First-principles data

Calculations on HfZr2N3 in Pmmn with MACE-MPA-0 (machine-learned potential) yield a min. optical phonon freq. at Γ (imag. as negative) of 85.12 cm-1.
With DFT (PBEsol), we obtain for AlSnN2Br in I-4m2 a min. optical phonon freq. at Γ (imag. as negative) of 92.79 cm-1.
With DFT (r2SCAN), we obtain for CoAl2 in I4/mmm a min. optical phonon freq. at Γ (imag. as negative) of 241.6 cm-1.
Calculations on ordered Na0.5Li0.5S in C2/m with DFT (PBEsol) yield a min. optical phonon freq. at Γ (imag. as negative) of 117.5 cm-1.